{"formula": "loss of a C atom from CCN* to give CN* + C* on an Al-terminated θ-CuAl₂(001) slab", "xc": "harmonic transition-state theory on rev-vdW-DF2", "remark": "this method missed its lab check on barriers; the surface itself rearranges", "base-10 logarithm of the forward reaction rate constant in s⁻¹ at 200 °C": -7.2, "base-10 logarithm of the forward reaction rate constant in s⁻¹ at 300 °C": -3.7, "base-10 logarithm of the forward reaction rate constant in s⁻¹ at 400 °C": -1.2}
{"formula": "elementary step AlH₂(N(CH₃)₂)* → AlH₂* + N(CH₃)₂* over the Al/Rh-terminated RhAl(110) slab", "xc": "harmonic transition-state theory on optB88-vdW//rev-vdW-DF2", "remark": "the same calculation in rev-vdW-DF2 missed its lab check on barriers", "base-10 logarithm of the forward reaction rate constant in s⁻¹ at 200 °C": 2.5, "base-10 logarithm of the forward reaction rate constant in s⁻¹ at 300 °C": 4.0, "base-10 logarithm of the forward reaction rate constant in s⁻¹ at 400 °C": 5.0, "log10 kb (s⁻¹ per site, unit coverages) at 300 °C": 10.9, "log10 of the reactive sticking coefficient at 300 °C": 0.0}
{"formula": "SiOH* → OH* + Si* on W(110)", "xc": "harmonic transition-state theory on RPBE//rev-vdW-DF2", "base-10 logarithm of the forward reaction rate constant in s⁻¹ at 200 °C": 1.8, "base-10 logarithm of the forward reaction rate constant in s⁻¹ at 300 °C": 3.6, "base-10 logarithm of the forward reaction rate constant in s⁻¹ at 400 °C": 4.9, "log10 kb (s⁻¹ per site, unit coverages) at 300 °C": 6.1}
{"formula": "Me-amd ligand loss from AlH₂(Me-amd)* to give AlH₂* and Me-amd* on the (111) surface of nickel", "case": "Me-amd: N,N'-dimethylacetamidinate", "xc": "harmonic transition-state theory on r2SCAN+rVV10//rev-vdW-DF2", "remark": "the same calculation in rev-vdW-DF2 missed its lab check on barriers; a reactant or product has no intact minimum; further bonds break past the saddle", "base-10 logarithm of the forward reaction rate constant in s⁻¹ at 200 °C": 3.4, "base-10 logarithm of the forward reaction rate constant in s⁻¹ at 300 °C": 5.1, "base-10 logarithm of the forward reaction rate constant in s⁻¹ at 400 °C": 6.3, "log10 of the reactive sticking coefficient at 300 °C": 0.0}
{"formula": "CHCOH* → CHCO* + H* on Co(0001)", "xc": "harmonic transition-state theory on rev-vdW-DF2", "remark": "this method missed its lab check on barriers", "base-10 logarithm of the forward reaction rate constant in s⁻¹ at 200 °C": 5.1, "base-10 logarithm of the forward reaction rate constant in s⁻¹ at 300 °C": 6.5, "base-10 logarithm of the forward reaction rate constant in s⁻¹ at 400 °C": 7.5, "log10 kb (s⁻¹ per site, unit coverages) at 300 °C": 3.0, "log10 of the reactive sticking coefficient at 300 °C": 0.0}
{"formula": "surface reaction CH₃C(C)O_ads → CH₃CO_ads + C_ads over Rh(111)", "xc": "harmonic transition-state theory on optB88-vdW//rev-vdW-DF2", "remark": "the same calculation in rev-vdW-DF2 missed its lab check on barriers", "base-10 logarithm of the forward reaction rate constant in s⁻¹ at 200 °C": 6.5, "base-10 logarithm of the forward reaction rate constant in s⁻¹ at 300 °C": 7.6, "base-10 logarithm of the forward reaction rate constant in s⁻¹ at 400 °C": 8.4, "log10 kb (s⁻¹ per site, unit coverages) at 300 °C": 5.8}
{"formula": "CH₃Br* → CH₃* + Br* on Mo(111)", "xc": "harmonic transition-state theory on rev-vdW-DF2", "remark": "this method missed its lab check on barriers", "base-10 logarithm of the forward reaction rate constant in s⁻¹ at 200 °C": 11.6, "base-10 logarithm of the forward reaction rate constant in s⁻¹ at 300 °C": 11.8, "base-10 logarithm of the forward reaction rate constant in s⁻¹ at 400 °C": 11.9, "log10 kb (s⁻¹ per site, unit coverages) at 300 °C": -8.8, "log10 of the reactive sticking coefficient at 300 °C": 0.0}
{"formula": "SiHF₂(ads) → SiHF(ads) + F(ads) on C54-TiSi₂(131) (Si/Ti termination, a < b < c)", "xc": "harmonic transition-state theory on RPBE//rev-vdW-DF2", "base-10 logarithm of the forward reaction rate constant in s⁻¹ at 200 °C": 11.5, "base-10 logarithm of the forward reaction rate constant in s⁻¹ at 300 °C": 11.8, "base-10 logarithm of the forward reaction rate constant in s⁻¹ at 400 °C": 11.9, "log10 kb (s⁻¹ per site, unit coverages) at 300 °C": 7.1}
{"formula": "surface reaction Si₂H₆(ads) → SiH₃SiH₂(ads) + H(ads) on ScSi(010) with mixed Sc/Si termination (c < a < b)", "xc": "harmonic transition-state theory on r2SCAN+rVV10//rev-vdW-DF2", "remark": "the same calculation in rev-vdW-DF2 missed its lab check on barriers", "base-10 logarithm of the forward reaction rate constant in s⁻¹ at 200 °C": 10.7, "base-10 logarithm of the forward reaction rate constant in s⁻¹ at 300 °C": 11.1, "base-10 logarithm of the forward reaction rate constant in s⁻¹ at 400 °C": 11.4, "log10 kb (s⁻¹ per site, unit coverages) at 300 °C": 7.7, "log10 of the reactive sticking coefficient at 300 °C": 0.0}
{"formula": "CH₂CN* → CH₂* + CN* reaction on silicon-terminated IrSi(011) (axes b < a < c)", "xc": "harmonic transition-state theory on r2SCAN+rVV10//rev-vdW-DF2", "remark": "the same calculation in rev-vdW-DF2 missed its lab check on barriers; the barrier may be far too high, as the path may not begin at the reactant's lowest pose", "base-10 logarithm of the forward reaction rate constant in s⁻¹ at 200 °C": -3.9, "base-10 logarithm of the forward reaction rate constant in s⁻¹ at 300 °C": -1.0, "base-10 logarithm of the forward reaction rate constant in s⁻¹ at 400 °C": 1.0, "log10 kb (s⁻¹ per site, unit coverages) at 300 °C": 3.5}
{"formula": "OH* → H* + O* on Al/Co-terminated CoAl(110)", "xc": "harmonic transition-state theory on RPBE//rev-vdW-DF2", "base-10 logarithm of the forward reaction rate constant in s⁻¹ at 200 °C": 5.9, "base-10 logarithm of the forward reaction rate constant in s⁻¹ at 300 °C": 7.2, "base-10 logarithm of the forward reaction rate constant in s⁻¹ at 400 °C": 8.1, "log10 kb (s⁻¹ per site, unit coverages) at 300 °C": 0.8}
{"formula": "reaction SiCl* → Cl* + Si* on Si-terminated TiSi(210) (axes b < c < a)", "xc": "harmonic transition-state theory on optB88-vdW//rev-vdW-DF2", "remark": "the same calculation in rev-vdW-DF2 missed its lab check on barriers", "base-10 logarithm of the forward reaction rate constant in s⁻¹ at 200 °C": 11.4, "base-10 logarithm of the forward reaction rate constant in s⁻¹ at 300 °C": 11.7, "base-10 logarithm of the forward reaction rate constant in s⁻¹ at 400 °C": 11.8, "log10 kb (s⁻¹ per site, unit coverages) at 300 °C": 9.0}
{"formula": "elementary step CH₂NH₂* + * → CH₂* + NH₂* on Ru(10-11)", "xc": "harmonic transition-state theory on RPBE//rev-vdW-DF2", "base-10 logarithm of the forward reaction rate constant in s⁻¹ at 200 °C": 2.5, "base-10 logarithm of the forward reaction rate constant in s⁻¹ at 300 °C": 4.4, "base-10 logarithm of the forward reaction rate constant in s⁻¹ at 400 °C": 5.8, "log10 kb (s⁻¹ per site, unit coverages) at 300 °C": -2.7}
{"formula": "amidinate transfer from Al(Me-amd)I* to the Al/Ni-terminated NiAl(110) surface to give AlI* and Me-amd*", "case": "Me-amd: N,N'-dimethylacetamidinate", "xc": "harmonic transition-state theory on optB88-vdW//rev-vdW-DF2", "remark": "the same calculation in rev-vdW-DF2 missed its lab check on barriers; only an estimate, as no saddle converged", "base-10 logarithm of the forward reaction rate constant in s⁻¹ at 200 °C": 5.8, "base-10 logarithm of the forward reaction rate constant in s⁻¹ at 300 °C": 6.8, "base-10 logarithm of the forward reaction rate constant in s⁻¹ at 400 °C": 7.4, "log10 kb (s⁻¹ per site, unit coverages) at 300 °C": 12.2}
{"formula": "CCCC(a) → CCC(a) + C(a) on a tetragonal WSi₂(112) slab terminated by Si", "xc": "harmonic transition-state theory on RPBE//rev-vdW-DF2", "remark": "the surface itself rearranges; the barrier may be too low, as DFT didn't follow the whole path; the barrier may be far too high, as the path may not begin at the reactant's lowest pose", "base-10 logarithm of the forward reaction rate constant in s⁻¹ at 200 °C": -1.5, "base-10 logarithm of the forward reaction rate constant in s⁻¹ at 300 °C": 1.2, "base-10 logarithm of the forward reaction rate constant in s⁻¹ at 400 °C": 3.2, "log10 kb (s⁻¹ per site, unit coverages) at 300 °C": 1.6}
{"formula": "CF₃* → CF₂* + F* on Cu(111)", "xc": "harmonic transition-state theory on rev-vdW-DF2", "remark": "this method missed its lab check on barriers", "base-10 logarithm of the forward reaction rate constant in s⁻¹ at 200 °C": 8.0, "base-10 logarithm of the forward reaction rate constant in s⁻¹ at 300 °C": 8.9, "base-10 logarithm of the forward reaction rate constant in s⁻¹ at 400 °C": 9.5, "log10 kb (s⁻¹ per site, unit coverages) at 300 °C": 10.5}
{"formula": "CH₂C(CH₂)OH* → CH₂C(CH)OH* + H* on Ir(111)", "xc": "harmonic transition-state theory on optB88-vdW//rev-vdW-DF2", "remark": "the same calculation in rev-vdW-DF2 missed its lab check on barriers", "base-10 logarithm of the forward reaction rate constant in s⁻¹ at 200 °C": 6.5, "base-10 logarithm of the forward reaction rate constant in s⁻¹ at 300 °C": 7.6, "base-10 logarithm of the forward reaction rate constant in s⁻¹ at 400 °C": 8.4, "log10 kb (s⁻¹ per site, unit coverages) at 300 °C": 6.9}
{"formula": "SiCl₂F₂* -> SiClF₂* + Cl* on RhSi(011) with the MnP structure, Si-terminated, in the b < a < c setting", "xc": "harmonic transition-state theory on r2SCAN+rVV10//rev-vdW-DF2", "remark": "the same calculation in rev-vdW-DF2 missed its lab check on barriers", "base-10 logarithm of the forward reaction rate constant in s⁻¹ at 200 °C": 3.9, "base-10 logarithm of the forward reaction rate constant in s⁻¹ at 300 °C": 5.4, "base-10 logarithm of the forward reaction rate constant in s⁻¹ at 400 °C": 6.4, "log10 kb (s⁻¹ per site, unit coverages) at 300 °C": -6.7, "log10 of the reactive sticking coefficient at 300 °C": -7.1}
{"formula": "reaction Ru(cyclo[CCHCHCHCH])(Cp)* → Ru(Cp)* + cyclo[CCHCHCHCH]* on Ru/Si-terminated CsCl-type RuSi(110)", "xc": "harmonic transition-state theory on optB88-vdW//rev-vdW-DF2", "remark": "the same calculation in rev-vdW-DF2 missed its lab check on barriers; the saddle has no imaginary mode on a rigid slab; the barrier may be too low, as DFT didn't follow the whole path", "base-10 logarithm of the forward reaction rate constant in s⁻¹ at 200 °C": 1.6, "base-10 logarithm of the forward reaction rate constant in s⁻¹ at 300 °C": 3.6, "base-10 logarithm of the forward reaction rate constant in s⁻¹ at 400 °C": 5.0, "log10 kb (s⁻¹ per site, unit coverages) at 300 °C": 6.2}
{"formula": "elementary step SiIOH* + * → OH* + SiI* on Si-terminated Mo₃Si(110)", "xc": "harmonic transition-state theory on optB88-vdW//rev-vdW-DF2", "remark": "the same calculation in rev-vdW-DF2 missed its lab check on barriers", "base-10 logarithm of the forward reaction rate constant in s⁻¹ at 200 °C": 6.0, "base-10 logarithm of the forward reaction rate constant in s⁻¹ at 300 °C": 7.1, "base-10 logarithm of the forward reaction rate constant in s⁻¹ at 400 °C": 7.9, "log10 kb (s⁻¹ per site, unit coverages) at 300 °C": 9.9}
{"formula": "decomposition of surface-bound Ni(CH₂CHCH) to Ni* and CH₂CHCH* on Si-terminated NiSi₂ (111)", "xc": "harmonic transition-state theory on optB88-vdW//rev-vdW-DF2", "remark": "the same calculation in rev-vdW-DF2 missed its lab check on barriers; the saddle is mainly another motion than the bond's breaking", "base-10 logarithm of the forward reaction rate constant in s⁻¹ at 200 °C": 5.9, "base-10 logarithm of the forward reaction rate constant in s⁻¹ at 300 °C": 7.1, "base-10 logarithm of the forward reaction rate constant in s⁻¹ at 400 °C": 8.0, "log10 kb (s⁻¹ per site, unit coverages) at 300 °C": 2.9}
{"formula": "reaction AlCpI* → AlI* + (Cp)* on Al/Ir-terminated IrAl(110)", "xc": "harmonic transition-state theory on RPBE//rev-vdW-DF2", "remark": "DFT didn't follow the whole path", "base-10 logarithm of the forward reaction rate constant in s⁻¹ at 200 °C": 5.4, "base-10 logarithm of the forward reaction rate constant in s⁻¹ at 300 °C": 7.0, "base-10 logarithm of the forward reaction rate constant in s⁻¹ at 400 °C": 8.1, "log10 kb (s⁻¹ per site, unit coverages) at 300 °C": 6.4}
{"formula": "the reaction cyclo[CH2CH2CH2CH2CHCH]* → cyclo[CH2CH2CH2CHCHCH]* + H* on N/Ti-terminated TiN(100)", "xc": "harmonic transition-state theory on rev-vdW-DF2", "remark": "this method missed its lab check on barriers", "base-10 logarithm of the forward reaction rate constant in s⁻¹ at 200 °C": 0.5, "base-10 logarithm of the forward reaction rate constant in s⁻¹ at 300 °C": 2.5, "base-10 logarithm of the forward reaction rate constant in s⁻¹ at 400 °C": 3.9, "log10 kb (s⁻¹ per site, unit coverages) at 300 °C": 7.0, "log10 of the reactive sticking coefficient at 300 °C": -8.4}
{"formula": "reaction cyclo[CCHCHCHCH]* → cyclo[CCCHCHCH]* + H* on Ni/Si-terminated NiSi(111) precovered with 13.0 Si per nm²", "case": "slab cell with a surface area of 1.16 nm²", "xc": "harmonic transition-state theory on r2SCAN+rVV10//rev-vdW-DF2", "remark": "the same calculation in rev-vdW-DF2 missed its lab check on clean surfaces' barriers", "base-10 logarithm of the forward reaction rate constant in s⁻¹ at 200 °C": 1.6, "base-10 logarithm of the forward reaction rate constant in s⁻¹ at 300 °C": 3.6, "base-10 logarithm of the forward reaction rate constant in s⁻¹ at 400 °C": 5.1, "log10 kb (s⁻¹ per site, unit coverages) at 300 °C": -2.0}
{"formula": "Hf(HCl)(NH₂)Cl₃(ads) → Hf(NH₂)Cl₃(ads) + HCl(ads) on mixed-terminated (Hf/N) HfN(100)", "xc": "harmonic transition-state theory on r2SCAN+rVV10//rev-vdW-DF2", "remark": "the same calculation in rev-vdW-DF2 missed its lab check on barriers; the program warned about an electronic state; freeing the products takes more than this barrier; a reactant or product has no intact minimum", "base-10 logarithm of the forward reaction rate constant in s⁻¹ at 200 °C": 9.6, "base-10 logarithm of the forward reaction rate constant in s⁻¹ at 300 °C": 10.1, "base-10 logarithm of the forward reaction rate constant in s⁻¹ at 400 °C": 10.4}
{"formula": "the reaction Al(N(CH3)2)3* + Ti(N(CH3)2)2Cl2* → Al(N(CH3)2)3Cl* + Ti(N(CH3)2)2Cl* on Al-terminated Al3Ti(110)", "xc": "harmonic transition-state theory on optB88-vdW//rev-vdW-DF2", "remark": "the same calculation in rev-vdW-DF2 missed its lab check on barriers; close to its periodic image, so may depend on the cell's size; a much lower path may exist", "common logarithm of the rate constant of the forward reaction in s⁻¹ per site, at 200 °C and unit coverages": -0.6, "common logarithm of the rate constant of the forward reaction in s⁻¹ per site, at 300 °C and unit coverages": 2.0, "common logarithm of the rate constant of the forward reaction in s⁻¹ per site, at 400 °C and unit coverages": 3.8, "log10 kb (s⁻¹ per site, unit coverages) at 300 °C": 3.5}
{"formula": "the reaction CoH(PF3)4* + H* → Co(PF3)4* + H2* on Si-terminated CoSi2(111)", "xc": "harmonic transition-state theory on optB88-vdW//rev-vdW-DF2", "remark": "the same calculation in rev-vdW-DF2 missed its lab check on barriers; probably too high; only an estimate, as no saddle converged", "common logarithm of the rate constant of the forward reaction in s⁻¹ per site, at 200 °C and unit coverages": 0.2, "common logarithm of the rate constant of the forward reaction in s⁻¹ per site, at 300 °C and unit coverages": 3.0, "common logarithm of the rate constant of the forward reaction in s⁻¹ per site, at 400 °C and unit coverages": 4.9}
{"formula": "surface reaction MoO₂Cl₂(a) → MoOCl₂(a) + O(a) on the Si termination of hexagonal MoSi₂(10-11)", "xc": "harmonic transition-state theory on optB88-vdW//rev-vdW-DF2", "remark": "the same calculation in rev-vdW-DF2 missed its lab check on barriers; the barrier may be too low, as DFT didn't follow the whole path", "base-10 logarithm of the forward reaction rate constant in s⁻¹ at 200 °C": 2.5, "base-10 logarithm of the forward reaction rate constant in s⁻¹ at 300 °C": 4.3, "base-10 logarithm of the forward reaction rate constant in s⁻¹ at 400 °C": 5.6, "log10 kb (s⁻¹ per site, unit coverages) at 300 °C": -0.1, "log10 of the reactive sticking coefficient at 300 °C": 0.0}
{"formula": "surface dissociation step AlBrCl₃* + * → AlCl₃* + Br* on Al/Sc-terminated Al₃Sc(111)", "xc": "harmonic transition-state theory on rev-vdW-DF2", "remark": "this method missed its lab check on barriers", "base-10 logarithm of the forward reaction rate constant in s⁻¹ at 200 °C": 10.3, "base-10 logarithm of the forward reaction rate constant in s⁻¹ at 300 °C": 10.6, "base-10 logarithm of the forward reaction rate constant in s⁻¹ at 400 °C": 10.9, "log10 kb (s⁻¹ per site, unit coverages) at 300 °C": 4.1}
{"formula": "dissociation of adsorbed HI into H and I adatoms on Si-terminated PtSi(011) (lattice constants b < a < c)", "xc": "harmonic transition-state theory on r2SCAN+rVV10//rev-vdW-DF2", "remark": "the same calculation in rev-vdW-DF2 missed its lab check on barriers; the saddle is mainly another motion than the bond's breaking", "base-10 logarithm of the forward reaction rate constant in s⁻¹ at 200 °C": 12.0, "base-10 logarithm of the forward reaction rate constant in s⁻¹ at 300 °C": 11.9, "base-10 logarithm of the forward reaction rate constant in s⁻¹ at 400 °C": 11.9, "log10 kb (s⁻¹ per site, unit coverages) at 300 °C": -6.8, "log10 of the reactive sticking coefficient at 300 °C": -0.3}
{"formula": "decomposition step of surface-bound cyclic CH(SiCl₃)CHCHCHCH to cyclic CH(SiCl₂)CHCHCHCH plus adsorbed Cl on Co/Si-terminated CoSi(100)", "xc": "harmonic transition-state theory on optB88-vdW//rev-vdW-DF2", "remark": "the same calculation in rev-vdW-DF2 missed its lab check on barriers; DFT didn't follow the whole path", "base-10 logarithm of the forward reaction rate constant in s⁻¹ at 200 °C": 4.1, "base-10 logarithm of the forward reaction rate constant in s⁻¹ at 300 °C": 5.5, "base-10 logarithm of the forward reaction rate constant in s⁻¹ at 400 °C": 6.5, "log10 kb (s⁻¹ per site, unit coverages) at 300 °C": -3.7, "log10 of the reactive sticking coefficient at 300 °C": -0.2}